DFT results

With DFT (r2SCAN), we obtain for monoclinic TiNbSn<sub>2</sub> (space group Pm) (no spin) a volume of 20.3 Å³/atom.
With r²SCAN+rVV10, we obtain for triclinic Ag<sub>5</sub>TiS<sub>4</sub> (space group P-1) a volume of 19.1 Å³/atom.
With DFT (r2SCAN), we obtain for orthorhombic Zn<sub>3</sub>InAlN<sub>4</sub> (space group Pnma) a volume of 12.2 Å³/atom.
With DFT (r2SCAN), we obtain for tetragonal FeBeSi (space group P4/nmm) a volume of 9.9 Å³/atom.
With DFT (r2SCAN), we obtain for Cd6BeCoCr16S32 (space group Pmm2) a volume of 18.8 Å³/atom.
Calculations on trigonal MgTi<sub>2</sub>CN<sub>2</sub> (space group P-3m1) with DFT (r2SCAN) yield a volume of 9.9 Å³/atom.
Calculations on monoclinic AuCAs (space group P2/m) with r²SCAN+rVV10 yield a volume of 16.3 Å³/atom.
With r²SCAN+rVV10, we obtain for triclinic CaLaThB<sub>3</sub>N<sub>6</sub> (space group P-1) a volume of 12.3 Å³/atom.
With r²SCAN+rVV10, we obtain for LaCuSiTe4 (space group P-42m) (no spin) a volume of 29.6 Å³/atom.
With DFT (r2SCAN), we obtain for MgMnNi2 (space group Fm-3m, no. 225) a volume of 12.8 Å³/atom.
With DFT (r2SCAN), we obtain for cubic Cr<sub>7</sub>Ge (space group Im-3m) a volume of 13.2 Å³/atom.
With r²SCAN+rVV10, we obtain for Na6Cd2O2(O2)3 (space group P3m1) a volume of 13.1 Å³/atom.
With r²SCAN+U, we obtain for orthorhombic Eu<sub>2</sub>MoO<sub>4</sub> (space group Pbca) a volume of 14.4 Å³/atom.
Calculations on orthorhombic LaAlSiS<sub>5</sub> (space group Pna2<sub>1</sub>) with r²SCAN+rVV10 yield a volume of 21.4 Å³/atom.
Calculations on hexagonal ScHf<sub>2</sub>N (space group P6<sub>3</sub>/mmc) with DFT (r2SCAN) yield a volume of 17.2 Å³/atom.
Calculations on monoclinic ordered VTe<sub>0.5</sub>Se<sub>1.5</sub> (space group Pm) with r²SCAN+rVV10 yield a volume of 21.9 Å³/atom.
Calculations on orthorhombic Al<sub>2</sub>HfSe<sub>5</sub> (space group Cmcm) with r²SCAN+rVV10 yield a volume of 27.4 Å³/atom.
With DFT (r2SCAN), we obtain for monoclinic Ba<sub>2</sub>La<sub>2</sub>NbAs<sub>5</sub> (space group P2<sub>1</sub>/m) a volume of 32.5 Å³/atom.
Calculations on trigonal SrMnSO<sub>6</sub> (space group P312) with r²SCAN+U yield a volume of 11.7 Å³/atom.
With HSE06+D3, we obtain for AgSbTe3 (space group C2/m) a volume of 27.6 Å³/atom.
Calculations on La2Cu3O6 (space group Cmm2) with r²SCAN+U+rVV10 yield a volume of 14.4 Å³/atom.
With DFT (r2SCAN), we obtain for monoclinic ZnAl<sub>2</sub>Si<sub>2</sub> (space group P2/c) a volume of 17.4 Å³/atom.
With DFT (r2SCAN), we obtain for monoclinic BaCaSn<sub>2</sub>Sb<sub>4</sub> (space group P2<sub>1</sub>/m) a volume of 33.9 Å³/atom.
Calculations on rhombohedral CuScO (space group R-3m) with DFT (r2SCAN) yield a volume of 14.2 Å³/atom.